Computed values

A Fe-for-Al substitution (Fe_Al) in B3 AlP (neutral defect with 5 unpaired electrons) was studied in r2SCAN meta-GGA, where its on-site force constant of Fe (in any direction) equals 9.7 eV/Å².
Within GGA-PBEsol, the solute Si on the (111) surface of Co (Fm-3m) (Si adsorbed at a terrace fcc site, one atom every 7.3 Å along the step direction, unreconstructed stepped (332) surface with 11.3 Å wide terraces separated by close-packed, {111}-microfaceted B steps) (remark: not checked against measurements; on a coarse k-mesh) is found to have an energy above its best site as an adatom on the terrace of 0.04 eV.
Within r2SCAN+rVV10//rev-vdW-DF2, the dissociation of adsorbed N2H4 into 2 adsorbed NH2 on Ru(10-15) at a Cp precoverage of 1.8 nm⁻² (A = 1.69 nm²) (remark: the same calculation in rev-vdW-DF2 missed its lab check on clean surfaces' barriers; the clean surface's cell may differ in width) is found to have an energy of the transition state less that on the clean surface, both relative to the gas of 0.25 eV.
The reaction Si-O + CH3OH → Si-OCH3 + H-O of one molecule with one Si-O bond in porous organosilicate glass (SiCOH) with a CH3:Si ratio of 2:3 (Si27C18O45H54 model) (attack on the Si of an SiO4 unit at one 1.61 Å bond chosen for a low saddle point, leaving O shared by 2 Si with a bridging angle of 148°) was studied in rev-vdW-DF2 on r2SCAN+rVV10 geometries (remark: not checked against measurements; the glass is a bond-switching model), where its energy of the molecule beside the bond before it reacts (relative to the free gas and the empty glass) equals -0.25 eV.
A pair made of a Zr-for-Al substitution and a Si-for-Al substitution (Zr_Al–Si_Al) in alpha-Al2O3 (charge -1, spin 1/2, about C1 symmetry, nucleus: Al with 6 O at 1.73 to 2.03 Å, 2.89 Å from the atom with the most spin) was studied in r2SCAN on HSE06 geometries (remark: this charge is never the stable one), where its quadrupole coupling eQVzz/h of ²⁷Al equals -10.5 MHz and its net spin on the atom (in its Voronoi cell) equals 0.006 electrons.
Within G0W0@ωB97X-D3(BJ)//ωB97X-D3(BJ), gaseous Ta(NtBu)(NEtMe) (name: (tert-butylimido)(ethylmethylamido)tantalum) (remark: not checked against measurements) is found to have a binding energy of occupied level 19 (counted from the highest, with levels of like energy grouped) of 22.1 eV, a binding energy of occupied level 20 (counted from the highest, with levels of like energy grouped) of 22.4 eV, a binding energy of occupied level 21 (counted from the highest, with levels of like energy grouped) of 24.2 eV, a binding energy of occupied level 22 (counted from the highest, with levels of like energy grouped) of 26.3 eV and a binding energy of occupied level 23 (counted from the highest, with levels of like energy grouped) of 27.7 eV.
Within r2SCAN-D4//ωB97X-D3(BJ), the post-abstraction complex for Al(C2H5)3 + NH2 → Al(C2H4)(C2H5)2 + NH3 (gas phase) (S = 1/2) (remark: not checked against measurements) is found to have an enthalpy at 298 K relative to the separated reactants of -164.6 kJ/mol.
Within HSE06+D3(BJ)//r2SCAN+rVV10, the Ti_6 cluster supported on bare rutile TiO2(110) (most favorable adsorption geometry found, cluster unreacted with the surface) (remark: the same calculation in r2SCAN+rVV10 missed its lab check; the intact adatom is only metastable; a larger cell may hold a lower, longer shape; rests on an intact structure that is metastable against reacting with the surface; the program warned about an electronic state; depends on the slab's thickness) is found to have a binding energy per atom against isolated adatoms (positive if bound) of -0.32 eV.
Within r2SCAN meta-GGA, Ni interstitial in a-GeSe (charge q = 0, average of all cells) (remark: a learned potential made the glass) is found to have a Bader charge of Ni (at the transition state of migration) of 0.04 e, a net spin moment (at the transition state of migration) of 0.0 μB, a distance from Ni to its nearest atom (at the transition state of migration) of 2.27 Å and a strain energy of the glass (at the transition state of migration) of 0.90 eV.
A Zr atom (bonded to 6 O at 2.10 to 2.22 Å; 2.2 Å from the defect's centre; 2.6 Å into the amorphous ZrO2 from the interface) at an O vacancy (charge 0; 1.9 Å into the amorphous ZrO2 from the interface) in a stack of ZrO2 on Al2O3 (both amorphous) was studied in r2SCAN ΔSCF on HSE06 geometries (remark: atoms' shifts narrowly missed their lab check; one small model of the interface), where its core-level Zr 3d binding-energy shift (relative to the mean line inside the amorphous ZrO2 without the defect) equals -0.87 eV.
Within transition-state theory on RPBE with r2SCAN+rVV10's prefactor, a single Co adatom on Cu(111) with 0.25 ML Pb substituted into the top layer (remark: not checked against measurements; the added element's arrangement is assumed) is found to have a rate per path of hopping in the easiest direction (25 °C) of 890 s⁻¹, a rate per path of hopping in the easiest direction (100 °C) of 73000 s⁻¹, a rate per path of hopping in the easiest direction (250 °C) of 1.1e+07 s⁻¹ and a rate per path of hopping in the easiest direction (400 °C) of 1.8e+08 s⁻¹.
Within r2SCAN+rVV10, a regular Si-N bond near the interface of nitrided SiO2 on Si(001) (0.0 Å into the amorphous SiO2 from interface 2, total charge 0, reaction: Si-N + H2 → Si-H + H-N) (remark: one path at one site in one model; not checked against measurements) is found to have an energy of the initial state relative to the neutral site alone and H2 in the gas of 0.43 eV, an energy of the transition state relative to the neutral site alone and H2 in the gas of 2.13 eV and an energy of the final state relative to the neutral site alone and H2 in the gas of 1.04 eV.
Within HSE06 ΔSCF on r2SCAN geometries, an O atom (neighbours In at 2.06 Å (which has 5 O), In at 2.12 Å (6 O), In at 2.15 Å (6 O); 3.86 Å from the defect) at an O vacancy (charge +2; the missing O was bonded to 4 In; nearest metals In at 2.1 Å, In at 2.1 Å, In at 2.6 Å, In at 3.0 Å and In at 3.5 Å) in amorphous In2O3 (a-In2O3) (remark: not checked against measurements; a learned potential made the glass; without the cell's charged background, about 0.2 eV higher per unit of positive charge) is found to have a core-level O 1s binding-energy shift (relative to its element's mean in the defect-free film) of -0.33 eV.
Within HSE06 on r2SCAN geometries, an In atom (bonded to 6 O; 3.84 Å from the defect) at an O vacancy (charge +2; the missing O was bonded to 2 In and 1 Ga; nearest metals In at 2.3 Å, Ga at 2.6 Å, In at 2.8 Å, Zn at 3.0 Å and In at 3.8 Å) in a-InGaZnO (In:Ga:Zn = 4:1:1) (remark: such values missed their lab check, which had only other elements; a learned potential made the glass; the sign means little, as η is near 1) is found to have a quadrupole coupling C_Q of ¹¹⁵In of -144 MHz.
Within r2SCAN+rVV10, the etch reaction ScF3(s) + 2 CH3SH(g) → ScF(SCH3)2(g) + 2 HF(g) of bulk ScF3 (Pm-3m) is found to have an overall reaction energy per atom removed of 5.59 eV.
Within RPBE, Co substituting for Sc at the coincidence interface of Al3Sc(111) with N-terminated WC-type TaN(0001) (one solute atom per 0.87 nm², matched at 1:4 surface cells, rotated by 0°, TaN strained by -1.6% and -1.6%) (remark: not checked against measurements; an idealized interface, with no sites tried inside the TaN; the solute relaxes over 1 Å off that site) is found to have a segregation energy from a substitutional site in bulk Al3Sc (negative if bound) (most stable site) of -0.90 eV.
S substituting for Al at the Σ5 (310)[001] symmetric tilt grain boundary in θ-CuAl2 (boundary loaded with 1.1 solute atoms per nm²) was studied in RPBE (remark: not checked against measurements; may include another fault beside the boundary), where its segregation energy from the same sort of site in bulk CuAl2 (negative if bound) (most stable site) equals -0.96 eV.
Within transition-state theory on r2SCAN+rVV10, the etch step (*Si)2(*SiI)SiI + H2O(g) + H2O(g) → (*Si)2(*SiI)Si(OH) + HI(g) + H2O(g) (H2O replacing I, with a second H2O as the proton's relay) on (100) silicon with a 2×1 dimer reconstruction and every dimer atom singly I-terminated (in-plane cell area of 1.18 nm²) (remark: this method missed its lab check on barriers; a higher saddle may lie on the way; includes the strain of a crowded layer) is found to have a log10 of the rate constant of crossing the barrier in s⁻¹ (from the adsorbed state, 25 °C) of -7.3, a log10 of the rate constant of crossing the barrier in s⁻¹ (from the adsorbed state, 250 °C) of -0.9 and a log10 of the rate constant of crossing the barrier in s⁻¹ (from the adsorbed state, 600 °C) of 2.5.
the gas-phase protolysis SiH3F + H2 → SiH4 + HF was studied in transition-state theory with Eckart tunneling on PW6B95-D3(BJ)//ωB97X-D3(BJ) (remark: the same calculation in ωB97M-V missed its lab check on rates), where its log10 of the rate constant in cm³ molecule⁻¹ s⁻¹ (100 °C, high-pressure limit) equals -44.9, its log10 of the rate constant in cm³ molecule⁻¹ s⁻¹ (200 °C, high-pressure limit) equals -37.8, its log10 of the rate constant in cm³ molecule⁻¹ s⁻¹ (300 °C, high-pressure limit) equals -33.2 and its log10 of the rate constant in cm³ molecule⁻¹ s⁻¹ (400 °C, high-pressure limit) equals -29.9.
Within r2SCAN+rVV10, Be-Hf co-doped wurtzite GaN with 12.5% Be and 12.5% Hf on the cation sites (zero stress, one Ga36Be6Hf6N48 SQS supercell, best unconstrained minimum-energy path found for switching 48 f.u.) (remark: not checked against measurements) is found to have a switching barrier of 90.5 meV per formula unit.
Within ωB97M-V without VV10//ωB97X-D3(BJ), gaseous La(NMe2)3 (name: tris(dimethylamido)lanthanum) is found to have a dipole moment of 0.25 D.
Within harmonic transition-state theory on optB88-vdW//rev-vdW-DF2, N2O* → N2* + O* on Ir(111) already carrying 7.8 × 10¹⁴ CO/cm² (A = 1.03 nm²) (remark: the same calculation in rev-vdW-DF2 missed its lab check on clean surfaces' barriers) is found to have a log10 of the backward rate constant in s⁻¹ (300 °C, per site at unit coverages) of -5.4 and a log10 of the reaction probability per collision from the gas (300 °C, if the layer doesn't block it) of -1.8.
Within DD-PBE0 on HSE06 geometries, a pair made of the F interstitial and a F-for-O substitution (F_i–F_O) in monoclinic ZrO2 (charge -1, spin 1/2, on the O site with 3 Zr at a mean 2.09 Å, about C1 symmetry, nucleus: Zr with 6 O at 2.03 to 2.30 Å and 1 F at 2.34 Å, 3.42 Å from the atom with the most spin) (remark: hardly checked against measurements for such a metal; much of the isotropic part may be the PAW potential's error; the isotropic part is numerically unsure by about 3 MHz; the orbital term is left out, and may be large; the isotropic part lacks core polarization) is found to have an isotropic ⁹¹Zr hyperfine coupling a of 7.22 MHz.
chlorine-doped CdTe (F-43m) with a dopant concentration of 9.0×10²⁰ atoms/cm³ (6.25% of the tellurium replaced) (periodic dopant array, charge state q = 0, cell fixed to the undoped r2SCAN+rVV10 lattice, no SOC) was studied in HSE06 on r2SCAN geometries (remark: not checked against measurements; the mass is rough, as the band is strongly mixed), where its band velocity relative to the undoped band's (corrected for the array's band folding, at the Fermi surface) equals 0.97.
a single Ru adatom at an A step (with a square microfacet) of Hf(0001) was studied in RPBE (remark: the same calculation in r2SCAN+rVV10 missed its lab check on metal adatoms; the slab's magnetism may be an artefact), where its adsorption energy at the step's foot, from the free atom (negative if bound) equals -7.072 eV.
Within optB88-vdW//rev-vdW-DF2, the reaction chd* → cyclo[CH2CHCHCHCHCH]* + H* on Rh(111) precovered with 11.9 H per nm² (1.01 nm² cell, chd: 1,3-cyclohexadiene) (remark: the same calculation in rev-vdW-DF2 missed its lab check on clean surfaces' barriers) is found to have an activation barrier from the adsorbed reactant of 0.58 eV.
Within r2SCAN+rVV10 on rescaled r2SCAN geometries, interstitial He in Ta2N (P-31m) (under 1 bar of He, if no compound forms) (remark: not checked against measurements) is found to have a log10 of the solubility in He atoms per host atom (100 °C) of -70.8, a log10 of the solubility in He atoms per host atom (400 °C) of -42.1 and a log10 of the solubility in He atoms per host atom (800 °C) of -28.7.
Zn_Ru at the Σ3 (111)[1-10] STGB in CsCl-type RuAl (solute swapped for a Ru atom 2.6 Å from the plane of the boundary, one per 0.62 nm² of boundary area) was studied in r2SCAN meta-GGA (remark: not checked against measurements), where its segregation energy from a substitutional site in bulk RuAl (negative if bound) equals 0.17 eV.
The reaction SiH3CH3(g) + H* → SiH2CH3* + H2(g) (exchange with a surface group; the two bonds swap partners) at a surface Ge atom on H-terminated Ge(110) (surface supercell of 1.36 nm²) was studied in r2SCAN+rVV10, where its zero-point correction to the activation barrier (from the adsorbed state) equals -0.04 eV, its zero-point correction to the transition-state energy (relative to the separated reactants) equals -0.01 eV, its zero-point correction to the adsorption energy before reaction equals 0.03 eV and its zero-point correction to the reaction energy (from the separated reactants to the separated products) equals -0.10 eV.
The reaction In(CH3)2* + H* → InCH3* + CH4(g) (elimination from an adsorbed fragment; the group's CH3 leaves with the other site's H) at two bonded surface atoms (In-H and N-In(CH3)2) on otherwise clean InN(10-10) (1.61 nm² cell) was studied in rev-vdW-DF2//r2SCAN+rVV10 (remark: not checked against measurements; a lower path may exist; the surface rearranged as it relaxed), where its activation barrier (from the start of the path) equals 1.40 eV and its reverse barrier (from the adsorbed products) equals 1.74 eV.
Within CCSD(T)//ωB97X-D3(BJ), gaseous W(CO)3(NH3) (name: amminetricarbonyltungsten) (remark: not checked against measurements) is found to have a vertical ionization energy of 7.40 eV, an adiabatic ionization energy of 7.27 eV, a vertical electron affinity of 0.85 eV, an adiabatic electron affinity of 1.04 eV and an anion vertical detachment energy of 1.17 eV.
molybdenum on the aluminum site near the interface of a-Al2O3 on a-InGaZnO4 (z = 0.6 Å into a-Al2O3 (z = 0 at interface 2), bonding neighbors: 4 O) was studied in HISS (remark: one site in one model; includes a wider rearrangement of the stack; not converged with the cell's size; the same calculation in HSE06 missed its lab check), where its transition level above valence band of amorphous InGaZnO4 (+2/+1) equals 3.30 eV.